We ran DFT (r2SCAN) on a Pd interstitial in InN (remark: this charge state isn't settled) and found that its Bader charge of the Pd atom (defect charge +2) is 0.38 e.